Computed values

Q: What does DFT-r2SCAN give for the interface between HfRu and a-Al2O3 (remark: a learned potential made the glass)?
A: The workfunction of the detached gate metal is 3.513 eV and the work of separation W_sep without relaxation is 2.840 J m-2.

Task: estimate the r²SCAN+rVV10 result for Fm-3m TiC(100) on Fm-3m MgO(100).
Answer: smallest cross-interface atomic separation 2.25 angstrom and interface dipole 1.54 eV

Q: What does DFT-r2SCAN give for the N-on-As or N-on-P substitutional defect at the interface of In0.5Ga0.5P on (001) GaAs (1.56×10¹⁴ cm⁻²)?
A: The substitutional impurity energy on the arsenic site in the bulk region of GaAs, referenced to the principal interface site is 0.25 eV, the relative energy ΔE (substituting for As in GaAs atomic layer 7, main interface site = 0) is 0.26 eV, the E(As site, GaAs atomic layer 3) − E(main interface site) is 0.26 eV, the relative energy when substituting for As in the first GaAs atomic layer (main interface site = 0) is 0.09 eV, the substitutional impurity energy on the phosphorus site in the second atomic plane of In0.5Ga0.5P, referenced to the principal interface site is 0.00 eV and the substitutional impurity energy on the phosphorus site in the bulk region of In0.5Ga0.5P, referenced to the principal interface site is 0.01 eV.

Q: What does DFT-r2SCAN give for the Cu2Sb/GaAs (001) interface?
A: The interface energy per unit area is 0.73 J m-2.